Calculated properties

## trigonal Pt$_2$SnS$_6$ in P-31m, two-dimensional structure, layer count 2
HSE06@PBE results
calculated smallest direct gap: 2.435 eV

## InGa2AlP4 in Amm2
DFT (PBEsol) results
hole mass (harmonic mean over directions): 0.230 m_e
highest zone-centre vibration of the computed cell: 413.3 cm⁻¹
energy of mixing from In3AlP4 and Ga3AlP4 in the Amm2 structure: 17.85 meV/atom

## rhombohedral CdLi$_4$P$_2$ in R-3m, (11-20) surface, 4.4 Å thick film
HSE06@PBE results
calculated band gap: 2.00 eV

## trigonal Zr$_2$HfN$_3$ in P-3m1, (10-10) surface, 8.3 Å thick film
DFT (PBEsol) results
mean distance to the nearest neighbour: 2.140 Å
distance between the film's outermost nuclei: 7.037 Å
shortest distance between two atoms: 2.020 Å

## tetragonal cobalt distannide in I4/mcm
DFT (PBE) results
remark: doubtful: it includes the strain energy of another functional's geometry
energy of formation: -0.04 eV/atom

## trigonal Co$_2$Ru in P-3m1
DFT (LDA) results
remark: not the ground state; doubtful: it includes the strain energy of another functional's geometry
energy of formation: 0.18 eV/atom

## cubic calcium chloride in Fm-3m, (1 1 0) surface, 4.7 Å thick film
DFT (PBE) results
ionization energy: 6.63 eV

## trigonal Al$_2$GaSb$_3$ in P3m1, (11-20) surface, 6.5 Å thick film
WC results
electron affinity: 4.67 eV